Calculated properties

| crystal | symmetry | system | theory | configurational energy relative to the ordered Pm structure containing 42% unlike pairs [meV atom⁻¹] |
|---|---|---|---|---|
| monoclinic Mg$_{3}$Zn$_{5}$O$_{8}$ | Pm, #6 | Pm ordered phase, 46% dissimilar pairs | SevenNet-l3i5 (machine-learned potential) | -0.812 |